NaLi2Mg2SbO6 [C2/m] was studied in r2SCAN + SOC, where its spin splitting ΔEVB equals 0.00 meV, its linear-in-k valence-band spin-splitting parameter equals 0.00 eV Å, its spin-splitting energy ΔE (CB) equals 0.00 meV and its k-linear conduction-band spin-splitting coefficient equals 0.00 eV Å.

RbAtF [I4/mmm] was studied in r2SCAN + SOC, where its spin splitting ΔEVB equals 0.00 meV, its linear-in-k valence-band spin-splitting parameter equals 0.00 eV Å, its spin-splitting energy ΔE (CB) equals 0.00 meV and its k-linear conduction-band spin-splitting coefficient equals 0.00 eV Å.

Within r2SCAN + SOC, Ba2Lu(BO3)2Cl [P21/m] is found to have a spin splitting ΔEVB of 0.00 meV, a linear-in-k valence-band spin-splitting parameter of 0.00 eV Å, a spin-splitting energy ΔE (CB) of 0.00 meV and a k-linear conduction-band spin-splitting coefficient of 0.00 eV Å.

C₁₅H₉Br₃N₂O₂ [P1] was studied in r2SCAN + SOC, where its spin splitting ΔEVB equals 4 meV and its spin-splitting energy ΔE (CB) equals 0.00 meV.

sodium beryllium phosphate [I4̄] was studied in r2SCAN + SOC, where its spin splitting ΔEVB equals 7 meV and its spin-splitting energy ΔE (CB) equals 0.00 meV.

Within r2SCAN + SOC, RbAgHfTe₃ [P2₁/m] is found to have a spin splitting ΔEVB of 0.00 meV, a linear-in-k valence-band spin-splitting parameter of 0.00 eV Å, a spin-splitting energy ΔE (CB) of 0.00 meV and a k-linear conduction-band spin-splitting coefficient of 0.00 eV Å.

Li2O2 [C2/m] was studied in r2SCAN + SOC, where its spin splitting ΔEVB equals 0.00 meV, its linear-in-k valence-band spin-splitting parameter equals 0.00 eV Å, its spin-splitting energy ΔE (CB) equals 0.00 meV and its k-linear conduction-band spin-splitting coefficient equals 0.00 eV Å.

Within r2SCAN + SOC, C₁₅H₁₆N₂OS [P2₁] is found to have a spin splitting ΔEVB of 1 meV and a spin-splitting energy ΔE (CB) of 0.00 meV.

C₁₆H₁₂N₂ [P2₁/c] was studied in r2SCAN + SOC, where its spin splitting ΔEVB equals 0.00 meV, its linear-in-k valence-band spin-splitting parameter equals 0.00 eV Å, its spin-splitting energy ΔE (CB) equals 0.00 meV and its k-linear conduction-band spin-splitting coefficient equals 0.00 eV Å.

Within r2SCAN + SOC, PdGeSeS2 [C2/m] is found to have a spin splitting ΔEVB of 0.00 meV, a linear-in-k valence-band spin-splitting parameter of 0.00 eV Å, a spin-splitting energy ΔE (CB) of 0.00 meV and a k-linear conduction-band spin-splitting coefficient of 0.00 eV Å.

Au₃ScO₆ [P1̄] was studied in r2SCAN + SOC, where its spin splitting ΔEVB equals 0.00 meV, its linear-in-k valence-band spin-splitting parameter equals 0.00 eV Å, its spin-splitting energy ΔE (CB) equals 0.00 meV and its k-linear conduction-band spin-splitting coefficient equals 0.00 eV Å.

Within r2SCAN + SOC, CsBiSnTe₃ [P2₁/m] is found to have a spin splitting ΔEVB of 0.00 meV, a linear-in-k valence-band spin-splitting parameter of 0.00 eV Å, a spin-splitting energy ΔE (CB) of 0.00 meV and a k-linear conduction-band spin-splitting coefficient of 0.00 eV Å.

Within r2SCAN + SOC, SrTeSe₂ [P1] is found to have a spin splitting ΔEVB of 65 meV, a spin-splitting energy ΔE (CB) of 100 meV and a k-linear conduction-band spin-splitting coefficient of 0.64 eV Å.

Cs₂CaThS₄ [P2/m] was studied in r2SCAN + SOC, where its spin splitting ΔEVB equals 0.00 meV, its linear-in-k valence-band spin-splitting parameter equals 0.00 eV Å, its spin-splitting energy ΔE (CB) equals 0.00 meV and its k-linear conduction-band spin-splitting coefficient equals 0.00 eV Å.

Within r2SCAN + SOC, Cs₂SnIBr₅ [I4mm] is found to have a spin splitting ΔEVB of 0.00 meV, a linear-in-k valence-band spin-splitting parameter of 0.05 eV Å, a spin-splitting energy ΔE (CB) of 0.00 meV and a k-linear conduction-band spin-splitting coefficient of 0.11 eV Å.

TiO(SeO₄) [C2/c] was studied in r2SCAN + SOC, where its spin splitting ΔEVB equals 0.00 meV, its linear-in-k valence-band spin-splitting parameter equals 0.00 eV Å, its spin-splitting energy ΔE (CB) equals 0.00 meV and its k-linear conduction-band spin-splitting coefficient equals 0.00 eV Å.

Within r2SCAN + SOC, RbK₃F₄ [Cmmm] is found to have a spin splitting ΔEVB of 0.00 meV, a linear-in-k valence-band spin-splitting parameter of 0.00 eV Å, a spin-splitting energy ΔE (CB) of 0.00 meV and a k-linear conduction-band spin-splitting coefficient of 0.00 eV Å.

RbCeScSe5 [Cmcm] was studied in r2SCAN + SOC, where its spin splitting ΔEVB equals 0.00 meV, its linear-in-k valence-band spin-splitting parameter equals 0.00 eV Å, its spin-splitting energy ΔE (CB) equals 0.00 meV and its k-linear conduction-band spin-splitting coefficient equals 0.00 eV Å.

indium(III) oxide [R3m] was studied in r2SCAN + SOC, where its spin splitting ΔEVB equals 2 meV and its spin-splitting energy ΔE (CB) equals 0.00 meV.

C₄H₅AgN₂ [P2₁/c] was studied in r2SCAN + SOC, where its spin splitting ΔEVB equals 0.00 meV, its linear-in-k valence-band spin-splitting parameter equals 0.00 eV Å, its spin-splitting energy ΔE (CB) equals 0.00 meV and its k-linear conduction-band spin-splitting coefficient equals 0.00 eV Å.

PZO [R3̄c] was studied in r2SCAN + SOC, where its spin splitting ΔEVB equals 0.00 meV, its linear-in-k valence-band spin-splitting parameter equals 0.00 eV Å, its spin-splitting energy ΔE (CB) equals 0.00 meV and its k-linear conduction-band spin-splitting coefficient equals 0.00 eV Å.

low-temperature monoclinic sodium dodecahydro-closo-dodecaborate was studied in r2SCAN + SOC, where its spin splitting ΔEVB equals 0.00 meV, its linear-in-k valence-band spin-splitting parameter equals 0.00 eV Å, its spin-splitting energy ΔE (CB) equals 0.00 meV and its k-linear conduction-band spin-splitting coefficient equals 0.00 eV Å.

Within r2SCAN + SOC, C10H10Cl2N2S2Zn [C2/c] is found to have a spin splitting ΔEVB of 0.00 meV, a linear-in-k valence-band spin-splitting parameter of 0.00 eV Å, a spin-splitting energy ΔE (CB) of 0.00 meV and a k-linear conduction-band spin-splitting coefficient of 0.00 eV Å.

Within r2SCAN + SOC, tristrontium aluminate [I4/mmm] is found to have a spin splitting ΔEVB of 0.00 meV, a linear-in-k valence-band spin-splitting parameter of 0.00 eV Å, a spin-splitting energy ΔE (CB) of 0.00 meV and a k-linear conduction-band spin-splitting coefficient of 0.00 eV Å.

Within r2SCAN + SOC, C₈H₁₄Br₂N₂O₂ [P2₁/c] is found to have a spin splitting ΔEVB of 0.00 meV, a linear-in-k valence-band spin-splitting parameter of 0.00 eV Å, a spin-splitting energy ΔE (CB) of 0.00 meV and a k-linear conduction-band spin-splitting coefficient of 0.00 eV Å.

RbNaGa₂Br₈ [R3̄] was studied in r2SCAN + SOC, where its spin splitting ΔEVB equals 0.00 meV, its linear-in-k valence-band spin-splitting parameter equals 0.00 eV Å, its spin-splitting energy ΔE (CB) equals 0.00 meV and its k-linear conduction-band spin-splitting coefficient equals 0.00 eV Å.

Within r2SCAN + SOC, Ge₂TeSe [R3̄m] is found to have a spin splitting ΔEVB of 0.00 meV, a linear-in-k valence-band spin-splitting parameter of 0.00 eV Å, a conduction-band split-off energy of 0.20 eV, a spin-splitting energy ΔE (CB) of 0.00 meV and a k-linear conduction-band spin-splitting coefficient of 0.00 eV Å.

C₁₀H₇Cu₃I₂N₂S [C2/m] was studied in r2SCAN + SOC, where its spin splitting ΔEVB equals 0.00 meV, its linear-in-k valence-band spin-splitting parameter equals 0.00 eV Å, its spin-splitting energy ΔE (CB) equals 0.00 meV and its k-linear conduction-band spin-splitting coefficient equals 0.00 eV Å.

C5H12ClN3O2 [P21] was studied in r2SCAN + SOC, where its spin splitting ΔEVB equals 0.00 meV and its spin-splitting energy ΔE (CB) equals 0.00 meV.

Lu₇YO₁₂ [I2₁2₁2₁] was studied in r2SCAN + SOC, where its spin splitting ΔEVB equals 4 meV, its linear-in-k valence-band spin-splitting parameter equals 0.08 eV Å and its spin-splitting energy ΔE (CB) equals 0.00 meV.

β-copper(I) thiocyanate [P6₃mc] was studied in r2SCAN + SOC, where its spin splitting ΔEVB equals 0.00 meV and its spin-splitting energy ΔE (CB) equals 0.00 meV.

Within r2SCAN + SOC, CsRbPb₂As₂ [P3m1] is found to have a spin splitting ΔEVB of 140 meV, a spin-splitting energy ΔE (CB) of 300 meV and a k-linear conduction-band spin-splitting coefficient of 2.3 eV Å.